Simulation summary

Within r²SCAN, intrinsic part, bands filled at 300 K, NiRh<sub>2</sub>Te<sub>2</sub> (nickel rhodium telluride) in Ibam is found to have a spin Hall conductivity in r2SCAN with the spin along its own flow of 187 ħ/e S/cm and a spin Hall conductivity in r2SCAN of 87 ħ/e S/cm.

Within r²SCAN, intrinsic part, bands filled at 300 K, PtSnTe (platinum tin telluride) in Pca2<sub>1</sub> is found to have a spin Hall conductivity in r2SCAN with the spin along its own flow of 3 ħ/e S/cm and a spin Hall conductivity in r2SCAN of -6 ħ/e S/cm.

Within r²SCAN, intrinsic part, bands filled at 300 K, Ca3YPd4 in Pm (remark: two meshes differ by 26) is found to have a spin Hall conductivity in r2SCAN with the spin along its own flow of 44 ħ/e S/cm.

Ca2Pt2Ag in Immm was studied in r²SCAN, intrinsic part, bands filled at 300 K, where its spin Hall conductivity in r2SCAN with the spin along its own flow equals 326 ħ/e S/cm and its spin Hall conductivity in r2SCAN equals 216 ħ/e S/cm.